First-principles data

crystal; symmetry; functional; result
MgCaSrBa; P4mm, tetragonal; r2SCAN meta-GGA; "field gradient Vzz (Ba) -3.46 ×10²¹ V/m²; field gradient's asymmetry (Ba) 0.00; quadrupole coupling size (Ba) 19.7 MHz; highest NQR line (Ba) 9.87 MHz; field gradient Vzz (Sr) 0.88 ×10²¹ V/m²; field gradient's asymmetry (Sr) 0.00"
Zn2Pt5Ba5; C2/m, monoclinic; r2SCAN meta-GGA; mean interband ε2 from 800 to 2500 nm 23
RbLiHfSe3; P21/m; r2SCAN+rVV10; "electrons per atom (filled shells, Rb 4p) 6.0; band centre from the valence band top (filled shells, Rb 4p) -10.65 eV; electrons per atom (filled shells, Hf 5d) 2.6; electrons per atom (filled shells, Se 4p) 4.9; band centre from the valence band top (filled shells, Se 4p) -1.97 eV"
Pd12AuB4; Im-3; r2SCAN meta-GGA; "unscreened plasma energy of free electrons 3.71 eV; plasmonic quality −ε1/ε2 at 633 nm 0.14; sunlight absorbed by an opaque piece 42 %; daylight through a 10 nm film 25 %; mean interband ε2 from 800 to 2500 nm 29"
Sc3Se; I-4, tetragonal; r2SCAN meta-GGA; states at the Fermi level 0.86 per eV per atom
SrCr5S8; Cm; r2SCAN meta-GGA; volume 18.2 Å³/atom
YTaON2; P-1; r2SCAN meta-GGA; "nearest neighbours (Ta–N) 1.96 Å; nearest neighbours (Ta–O) 2.09 Å; nearest neighbours (Y–O) 2.25 Å; nearest neighbours (Y–N) 2.32 Å"
WTi2B6; P6/mmm, hexagonal; r2SCAN meta-GGA; "absorption of a small sphere in water (400 to 700 nm) 19 μm²/μm³; absorption of a small sphere in water (700 to 1350 nm) 4.5 μm²/μm³"